{"compound": "Na1 S4 Y1", "space_group": "P4/nbm", "method": "derived from HSE06, and from the study of doping limits (r2SCAN+rVV10, against HSE06's band edges)", "doping-limit window width [eV]": 1.50}